DFT results

With HSE06-D3(BJ)//r²SCAN+rVV10 with a CCSD(T) cluster correction, we obtain for the etch step (*O)3SiCl + HF(g) + HF(g) → (*O)3SiF + HCl(g) + HF(g) (HF replacing Cl, with a second HF as the proton's relay) on (101) surface of α-cristobalite SiO₂ with 4.9 chlorine atoms per square nanometer (in-plane cell area of 1.63 nm²) (remark: r2SCAN+rVV10 missed its lab check on barriers) a forward barrier from the adsorbed state of 1.38 eV, a relative TS energy (separated reactants = 0) of 0.95 eV and a reverse activation barrier with respect to the adsorbed final state of 1.91 eV.

Calculations on the reaction N-H* + GaMe3 → N-GaMe2* + CH4 (first ligand exchange) on Si(100)-(2×1), with one NH2 and one H on each dimer, and every NH2 on the same side of the row (1.18 nm² cell) with r²SCAN+rVV10 (remark: this method missed its lab check on barriers) yield a forward barrier from the adsorbed state of 1.28 eV, a relative energy of the TS (separated reactants = 0) of 0.25 eV, a reverse activation barrier Ea,r with respect to the adsorbed products of 1.89 eV and an overall barrier for reaction and desorption, taken as the largest uphill energy difference from any earlier to any later state of 1.28 eV.